formula; space group; case; theory; remark; result
hR24-tungsten triboride; R-3m; -; DFT (r2SCAN); -; enthalpy of formation -0.31 eV/atom
Pd3Pb2Te2; Pmmn; -; r2SCAN+rVV10; -; magnetic moment 0.00 μB/atom
cubic HgCd₃Te₄; P-43m; -; r2SCAN+rVV10; -; Te vacancy formation energy E_vac at the surface 1.22 eV
rhombohedral Pt₃Au₂; R-3m; -; DFT (r2SCAN); -; cell volume per atom 16.1 Å3/atom
monoclinic CrTiMoO₈; P2₁/m; -; r2SCAN+rVV10; -; "crystallographic density D_x 3.57 g/cc; formation energy ΔE_cp relative to the most competing phases 19 meV per atom; cohesive energy per atom 5.69 eV/atom"
(110) orthorhombic MgGa₂SiP₄ surface; Pmn2₁; -; DFT (r2SCAN); -; specific surface energy 0.72 J m-2
trigonal Ni₅Al₄Sb₂; P-3m1; -; DFT (r2SCAN); -; enthalpy of formation -0.50 eV/atom
monoclinic MnIrTe₄; P2/m; -; DFT (r2SCAN); the magnetic order is undecided; magnetic moment 0.61 μB/atom
monoclinic Mn₈Sb₁₅AsO₃₃; Pm; -; r2SCAN+U; -; "crystallographic density D_x 5.16 g/cc; formation energy ΔE_cp relative to the most competing phases 30 meV per atom"
(10-10) stillwellite-type barium borophosphate surface; -; -; DFT (r2SCAN); -; specific surface energy 0.54 J m-2
tetragonal Ti₇Pd₁₁In₂; I4/mmm; -; DFT (r2SCAN); the magnetic order is undecided; magnetic moment 0.00 μB/atom
Ba4TiBi4; C2/c; (100) surface; r2SCAN+rVV10; -; E_vac − E_VBM 3.23 eV